Simulation summary

r2SCAN run on TaPd₇ (C2/m, #12), neutral vacancy on the Pd sublattice (V_Pd) (next to 10 Pd and 2 Ta), supercell size: 32 atoms finished: density of states N(E) averaged over approximately EF ± 0.4 eV = 0.521 states/eV per atom
HSE06 run on ScHf₂B₆ (P3̄1m, #162) finished: density of states N(E) averaged over approximately EF ± 0.4 eV = 0.138 states/eV per atom
HISS run on W₃Si₅C₈ (Pm, #6), neutral vacancy on the C sublattice (V_C) (site 8 of 8), supercell size: 64 atoms finished: density of states N(E) averaged over approximately EF ± 0.4 eV = 0.202 states/eV per atom
r2SCAN run on Sc₄P₃S (Cmmm, #65) finished: density of states N(E) averaged over approximately EF ± 0.4 eV = 0.234 states/eV per atom, Hill-averaged shear modulus GH = 74.36 GPa, polycrystalline Young's modulus (Hill) = 180.1 GPa, Hill-averaged Poisson ratio = 0.211, polycrystalline longitudinal sound velocity = 7.706 km/s, transverse sound velocity vt of the polycrystalline aggregate = 4.665 km/s
LDA (VWN) run on D03 Fe₃Ga, Cu on the Fe site (Cu_Fe) (next to 8 Fe), 1 out of 24 finished: density of states N(E) averaged over approximately EF ± 0.4 eV = 1.000 states/eV per atom, DOS spin polarization near EF = -23.37 %, M_tot per cell = 43.69 Bohr magnetons, largest local spin magnetic moment μ_spin = 2.373 Bohr magnetons
r2SCAN+D3(BJ)-ATM run on Pd₅Sn (Cmmm, #65), neutral vacancy on the Pd sublattice (V_Pd) (site 1 of 3), supercell size: 36 atoms finished: density of states N(E) averaged over approximately EF ± 0.4 eV = 0.641 states/eV per atom
PBEsol run on TaPtCu₄ (F4̄3m, #216), Ni on the Cu site (Ni_Cu), dopant: Ni, 25% (remark: doubtful: the average over energy may be far from the value at the Fermi level itself, and can even change the other way) finished: density of states N(E) averaged over approximately EF ± 0.4 eV = 0.500 states/eV per atom
r2SCAN+rVV10 run on TiVPt6 (P4/mmm), Cu substituting for Pt (next to 8 Pt and 4 V), 1 in 24 finished: density of states N(E) averaged over approximately EF ± 0.4 eV = 0.614 states/eV per atom, DOS spin polarization near EF = 49.75 %, M_tot per cell = 6.527 Bohr magnetons, largest local spin magnetic moment μ_spin = 1.811 Bohr magnetons